At the PBEsol level, Fe5Pt2Pd2Ni (P4mm) shows an elastic constant C13 of 160.0 GPa, an elastic constant C33 of 308.5 GPa, an elastic constant C44 of 122.8 GPa, a largest spin moment on one atom of 2.920 μB, a Poisson's ratio (Hill average) of 0.296 and a longitudinal speed of sound in a polycrystal of 5.345 km/s.

At the HSE06 level, a (001)-oriented slab of Ta2Pt4Ni3 (thickness ≈ 8 Å, indices referred to the ordered cell, Cu substituted for the outermost Ni) shows a calculated band gap of 0.00 eV.